DFT results

At the r2SCAN meta-GGA level, the (010) surface plane of GaLa$_{2}$Rh [P2$_{1}$/m, No. 11] (3.9 Å slab) shows a workfunction of 3.02 eV.
According to PET-OMat-S (machine-learned potential), the (11-20) surface plane of Co$_{2}$PtTe$_{6}$ [P-31m, No. 162] (13.4 Å slab) has a surface energy γ of 0.58 J/m^2.
According to HSE06 hybrid DFT, the (100) surface of ZrTi4Ir [C2/m] (4.0 Å film) (remark: doubtful: it includes the strain energy of another functional's geometry) has a surface energy γ of 2.50 J/m^2.
According to DFT (PBEsol), the (001) surface plane of Mo$_{2}$Nb$_{3}$W [Imma, No. 74] (6.8 Å slab) has a workfunction of 4.70 eV.
At the DFT (PBEsol) level, a substitutional antimony impurity at the calcium site in AgCaS$_{4}$Ta [Cmcm, No. 63] (site fraction 1/4) (remark: doubtful) shows a M$_{tot}$ per cell of 0.327 μB and a highest spin magnetic moment among all atomic sites of 0.059 μB.
According to SCAN+rVV10, Cl$_{2}$KTl [P4/mmm, No. 123] has a calculated max. energy gap near E$_{F}$ of 2.510 eV and a calculated E$_{LUMO}$ − E$_{HOMO}$ of 2.510 eV.
According to MS1, a 2D sheet of Cd$_{2}$Cl$_{6}$Mg has a calculated max. energy gap near E$_{F}$ of 4.859 eV and a calculated E$_{LUMO}$ − E$_{HOMO}$ of 4.859 eV.
According to r2SCAN meta-GGA, Ba2SeTe [Pmmn] has a bulk modulus B$_{0}$ of 34 GPa.
According to r²SCAN+SOC, Hf$_{4}$Rh$_{3}$Ru [I4/mmm, No. 139] has a calculated band-gap energy of 0.00 eV.
According to DFT (PBEsol), the (11-20) surface plane of Al$_{2}$AsP [R-3m, No. 166] (7.2 Å slab) has a workfunction of 4.89 eV.
At the r2SCAN meta-GGA level, a neutral vacant indium site (4-fold site) in a sheet of In$_{2}$S$_{5}$Zn$_{2}$ (vs. pure elements, 36 atoms/cell) shows a defect formation enthalpy ΔH$_{f}$ of 1.99 eV.
According to DFT (PBEsol), the (101) surface plane of rutile-type tungsten dioxide (9.4 Å slab) (remark: doubtful: the cells may differ in a second way, such as a distortion that only some of them made, so their differences needn't come from the stated change) has a surface energy γ of 1.28 J/m^2.